According to rev-vdW-DF2, a single Zr adatom on bare TiN(100) (remark: the same calculation in r2SCAN+rVV10 missed its lab check on metal adatoms; the program warned about an electronic state) has an atomic adsorption energy with respect to the isolated atom (negative means binding) of -3.974 eV.

At the DFT (PBEsol) level, a single Ir adatom on Cu(100) (remark: the same calculation in r2SCAN+rVV10 missed its lab check on metal adatoms) shows an atomic adsorption energy with respect to the isolated atom (negative means binding) of -5.741 eV.